formula & theory & length of the Mg-Si bond to the dissociating ligand before dissociation [Å] & cumulative Wiberg-Mayer bond order of the leaving ligand to the remaining fragment & relaxed force constant of the dissociating bond [N/m] & sum of Bader atomic charges over the leaving ligand in the reactant [e] & bond snapping energy (electronic, unrelaxed fragments) [kJ mol⁻¹] \\
\hline
gas-phase reaction Mg(SiMe3)Cl → MgCl + SiMe3 & PBE0-D3(BJ) & 2.585 & 0.70 & 93 & -0.59 & 231 \\